DFT results

HISS predicts that an O vacancy near the interface of a-Al2O3 on ML WSe2 (z = 4.1 Å into a-Al2O3 (z = 0 at interface 1), bonding neighbors: 4 Al) (remark: one site in one model; one charge is only metastable; includes a wider rearrangement of the stack; not converged with the cell's size; an unsure charge correction; a lower structure may be missing; the same calculation in HSE06 missed its lab check) has a +2/+1 transition energy above the valence-band top of single-layer WSe2 of 2.83 eV and a +2/0 transition energy above the valence-band top of single-layer WSe2 of 2.38 eV.